Simulation summary

hydroxylated α-Al2O3(0001) termination with 15.3 μ-OH/nm², I atom (bonded to In; accepting 2 H bonds from O; one of 3 alike) of intact adsorbed InI3, areal coverage of 0.73 per square nanometer / HSE06 ΔSCF on r2SCAN+rVV10 geometries (remark: its lab check passed, but had no case like this) / I 3d5/2 BE (vs. E_vac of the adsorbate-free surface, one-point calibration to experiment): 623.24 eV